{"formula": "Al2 Ge1 I8", "sg": "C2/m", "xc": "r2SCAN+rVV10", "shear modulus μ [GPa]": 5, "Young's modulus (Y) [GPa]": 14}
{"formula": "Pt2Al", "sg": "Pmma", "xc": "DFT (r2SCAN)", "shear modulus μ [GPa]": 95, "Young's modulus (Y) [GPa]": 250}
{"formula": "B2 Fe5 Ge1", "sg": "I4/mcm", "xc": "DFT (r2SCAN)", "shear modulus μ [GPa]": 114, "Young's modulus (Y) [GPa]": 287}
{"formula": "rutile MgF2", "sg": "P42/mnm", "xc": "DFT (r2SCAN)", "shear modulus μ [GPa]": 55, "Young's modulus (Y) [GPa]": 141, "observed": "shear modulus = 53.9 GPa, Young's modulus = 142 GPa (293 K)"}
{"formula": "Bi8Te3", "sg": "R-3m", "xc": "r2SCAN+D4", "shear modulus μ [GPa]": 18, "Young's modulus (Y) [GPa]": 45}
{"formula": "Ba-Ag-In compound Ba4Ag3In", "sg": "Pm", "xc": "DFT (r2SCAN)", "shear modulus μ [GPa]": 10, "Young's modulus (Y) [GPa]": 27}
{"formula": "ScNbSb (scandium niobium antimonide)", "sg": "I4/mmm", "xc": "r2SCAN+rVV10", "shear modulus μ [GPa]": 51, "Young's modulus (Y) [GPa]": 134}
{"formula": "Ge1 La1 Sb1", "sg": "Cmcm", "xc": "r2SCAN+rVV10", "shear modulus μ [GPa]": 43, "Young's modulus (Y) [GPa]": 108}
{"formula": "Sc-Cu-Ga compound Sc2CuGa3", "sg": "Pmm2", "xc": "DFT (r2SCAN)", "shear modulus μ [GPa]": 66, "Young's modulus (Y) [GPa]": 160}
{"formula": "CaRh4Ge6 (calcium rhodium germanide)", "sg": "I-42m", "xc": "DFT (r2SCAN)", "shear modulus μ [GPa]": 64, "Young's modulus (Y) [GPa]": 167}
{"formula": "Sr8Cu7BeF32 (strontium copper beryllium fluoride)", "sg": "Immm", "xc": "r2SCAN+U", "shear modulus μ [GPa]": 25, "Young's modulus (Y) [GPa]": 69}
{"formula": "SrPdSi (strontium palladium silicide)", "sg": "P2_13", "xc": "DFT (r2SCAN)", "shear modulus μ [GPa]": 25, "Young's modulus (Y) [GPa]": 68}
{"formula": "F2 O6 S2 Zn1", "sg": "R-3", "xc": "DFT (r2SCAN)", "shear modulus μ [GPa]": 13, "Young's modulus (Y) [GPa]": 30}
{"formula": "RuPt15Si8 (ruthenium platinum silicide)", "sg": "F-43m", "xc": "DFT (PBEsol)", "shear modulus μ [GPa]": 72, "Young's modulus (Y) [GPa]": 197}
{"formula": "KTbSe4 (potassium terbium selenide)", "sg": "P4/nbm", "xc": "r2SCAN+rVV10", "shear modulus μ [GPa]": 26, "Young's modulus (Y) [GPa]": 64}
{"formula": "Ca-Pt-Sn compound CaPtSn", "sg": "Pnma", "xc": "DFT (r2SCAN)", "shear modulus μ [GPa]": 32, "Young's modulus (Y) [GPa]": 85}